Simulation summary

1. CePdSb (P6$_{3}$/mmc): PBEsol electronic density of states near the Fermi level (within about 0.4 eV) 2.803 states/eV per atom, max. atomic spin moment m$_{s}$ 0.867 μB; vs observed: CePdSb (phase not stated): ordered moment = 0.9 μB (for Ce, low temperature)
2. CrNiGe (Cmcm), neutral Ge vacancy (VGe), 24-atom cell: HSEsol electronic density of states near the Fermi level (within about 0.4 eV) 0.225 states/eV per atom, total spin magnetic moment of the cell 0.002 μB, max. atomic spin moment m$_{s}$ 3.463 μB
3. Ti$_{3}$TaCo$_{8}$ (P$\bar{4}$m2), substitutional Hf on the Ti site (HfTi) (next to 12 Co, 2 Ta and 2 Ti), 1 in 6: PBEsol (remark: doubtful) total spin magnetic moment of the cell 2.098 μB
4. Nb3AsP2 (Fdd2), (010) surface, 14.3 Å film: BEEF-vdW (remark: doubtful: it includes the strain energy of another functional's geometry) surface formation energy 2.01 J m⁻²
5. Tl$_{3}$TaS$_{4}$ (I$\bar{4}$3m), substitutional Pb on the Tl site (PbTl), 1 in 12: r2SCAN lattice parameter a 7.725 Å, mean dopant–neighbour distance over the 4 closest atoms 3.038 Å, volume change per atom -0.868 %
6. kyanite (Al$_{2}$SiO$_{5}$), substitutional Au on the Al site (AuAl) (site 4 of 4), 1 in 8: optB88-vdW (remark: doubtful: the moment doesn't fit the electron count, so bands are partly filled on this k-mesh) total spin magnetic moment of the cell 1.5 μB, max. atomic spin moment m$_{s}$ 0.676 μB
7. hexagonal Y$_{2}$O$_{3}$(10$\bar{1}$1) slab (P$\bar{3}$m1), 11.1 Å film: HISS ionization potential (IP) 2.84 eV
8. Cu$_{2}$ZnSiS$_{2}$Te$_{2}$ (C2): GW (G0W0@r2SCAN) calculated widest DOS gap near the Fermi level E$_{F}$ 1.549 eV, calculated ε(lowest unoccupied) − ε(highest occupied) 1.549 eV
9. Nb14MoIn (P4/mmm), neutral Nb vacancy (site 1 of 5), 32-atom cell, from the pure elements: r2SCAN defect formation energy 2.47 eV
10. ordered In$_{0.4}$Ga$_{0.6}$P (C2): GFN1-xTB (tight binding) incompressibility 72 GPa
11. ScNbCo$_{2}$Sb$_{2}$ (Pmn2$_{1}$): HSEsol calculated E$_{g}$^dir 1.294 eV
12. Ge$_{4}$Si$_{3}$ (I$\bar{4}$m2): LDA calculated widest DOS gap near the Fermi level E$_{F}$ 0.261 eV, calculated ε(lowest unoccupied) − ε(highest occupied) 0.261 eV
13. Sr2Ca (I4/mmm), (110) surface, 14.5 Å film: HSE06 work function 2.61 eV
14. Ti$_{2}$Ag$_{3}$(110) slab (P4/nmm), 9.4 Å film: PBEsol electronic density of states near the Fermi level (within about 0.2 eV) 0.799 states/eV per atom, spin polarisation of the electronic states near the Fermi level 12.38 %, max. atomic spin moment m$_{s}$ 0.800 μB
15. Ca$_{2}$RhF$_{8}$(100) slab (C2/m), 9.0 Å film: SevenNet-l3i5 (machine-learned potential) surface formation energy 0.44 J m⁻²
16. Pd$_{13}$Au$_{3}$ (Amm2), substitutional Fe on the Pd site (FePd) (site 1 of 7), 1 in 26: HSE06 (remark: doubtful) total spin magnetic moment of the cell 11.86 μB
17. Sr$_{3}$ScCrO$_{6}$ (R$\bar{3}$c): MACE-MPA-0+D3(BJ) (machine-learned potential) (remark: not the ground state) incompressibility 112 GPa
18. Sn6S2SeTe3 (C2/m): r2SCAN separation of the closest pair of atoms 2.938 Å
19. CuSi2P3 (Cc), Se substituting for P (site 2 of 3), 1 in 18: r2SCAN+SOC (remark: doubtful: it includes the strain energy of another functional's geometry) substitutional energy 1.07 eV
20. BaPb$_{3}$(0001) slab (R$\bar{3}$m), 14.2 Å film: r2SCAN electronic density of states near the Fermi level (within about 0.2 eV) 0.483 states/eV per atom
21. Ga$_{3}$AlNP$_{3}$ (P3m1): r2SCAN lattice parameter a 3.701 Å, cell length c 12.17 Å
22. Zr$_{4}$OsRu$_{3}$Fe$_{4}$Sn$_{4}$ (P$\bar{4}$3m): r2SCAN calculated band gap 0.15 eV
23. HfTaSi (P4/nmm), (100) surface, 9.5 Å film: r2SCAN work function 4.23 eV
24. ZnAl$_{2}$O$_{4}$ spinel (Fd$\bar{3}$m): HSE06 calculated band gap 5.98 eV
25. TaCu$_{2}$Al (P4/mmm), neutral Al vacancy (VAl), 32-atom cell, from the pure elements: PBEsol defect formation energy 1.98 eV
26. Pd$_{12}$AuBi$_{3}$ (P4/mmm), substitutional Cu on the Pd site (CuPd) (site 2 of 5), 1 in 24: PBEsol electronic density of states near the Fermi level (within about 0.4 eV) 0.546 states/eV per atom
27. ordered AlP$_{0.5}$As$_{0.5}$ (C2/m), neutral P vacancy (VP), 32-atom cell: r2SCAN electronic density of states near the Fermi level (within about 0.4 eV) 0.123 states/eV per atom
28. Ca$_{5}$Mg$_{4}$Y(101) slab (P4/mmm), 15.2 Å film: r2SCAN+SOC work function 3.08 eV
29. TaOBr$_{2}$I (C2/m): rev-vdW-DF2 heat of formation -1.64 eV atom⁻¹
30. Hf$_{2}$Si (I4/mcm), substitutional Na on the Si site (NaSi), 1 in 8: PBEsol substitutional energy 5.61 eV
31. V₂TiMoO₈ (Cmm2), (100) slab, 9.7 Å film: r2SCAN surface formation energy 0.88 J m⁻²
32. MoSi$_{3}$C$_{4}$(010) slab (Cm), 4.6 Å film: HSE06 (remark: doubtful) calculated E$_{g}$^dir 0.417 eV